DFT results

Crystal & Space group & Case & Method & Remark & Result \\
\hline
bare cubic TaN(100), distorted & - & reaction Ru(dmpd)2 → C14H21Ru* + H* (by C-H scission, on the surface's metal atoms; Ru(dmpd)2 = bis(2,4-dimethylpentadienyl)ruthenium), 10 Pa gas pressure, 1.54 nm² cell & transition-state theory on rev-vdW-DF2//r²SCAN+rVV10 & this method missed its lab check on sticking probabilities; includes a rearrangement of the surface; its electronic state is in doubt; other bonds change too; the adsorbed molecule has a nearly broken bond; the ideal slab's distortion is peculiar to this cell & Arrhenius activation energy of the reaction from the adsorbed state (250 °C) 0.17 eV; log10 of the rate constant of the reaction from the adsorbed state in s⁻¹ (250 °C) 11.5 \\
(101) surface of α-cristobalite SiO2 with a surface NH2 density of 4.9 nm⁻² & - & reaction N-H* + Zr(NMe2)4 → N-Zr(NMe2)3* + HNMe2 (first ligand exchange), in-plane supercell area 1.63 nm² & r²SCAN+rVV10 & this method missed its lab check on barriers; the surface is metastable, as it has a lower form & activation barrier (from the adsorbed state) 0.44 eV; transition-state energy (relative to the separated reactants) -0.53 eV; reverse barrier (from the adsorbed products) 0.90 eV; overall barrier (largest rise from any state to a later one, desorption included) 1.04 eV \\
amorphous Ta2O5 with 4.7 OH per nm² & - & tetrakis(dimethylamido)hafnium adsorbed on a full inhibitor layer of acetylacetone (enol) (bound by Hacac + OH* → C5H7O2* + H2O; 3.1 per nm²), less one molecule per cell,, 1.27 nm² cell, gas at 10 Pa & transition-state theory on rev-vdW-DF2//r²SCAN+rVV10 & not checked against measurements; one patch of a glass that a learned potential made; the slab has a lower form; with estimated vibrations & log10 of the equilibrium fractional coverage by the intact molecule, ignoring reactions (250 °C) -16.7 \\
Mo2IrB2 & Pnnm & r2SCAN structure, axes c < a < b & LAK + Boltzmann transport with a constant relaxation time & the same calculation in r2SCAN missed its lab check on Hall coefficients for a constant mean free path; the mean Hall coefficient's sign depends on the scattering that is assumed & ordinary weak-field Hall coefficient at 295 K (negative if electron-like) (field along a) -2.81 ×10⁻¹⁰ m³/C; ordinary weak-field Hall coefficient at 295 K (negative if electron-like) (field along b) -5.61 ×10⁻¹⁰ m³/C; ordinary weak-field Hall coefficient at 295 K (negative if electron-like) (field along c) 2.86 ×10⁻¹⁰ m³/C; ordinary weak-field Hall coefficient at 295 K (negative if electron-like) (averaged over directions) -1.85 ×10⁻¹⁰ m³/C \\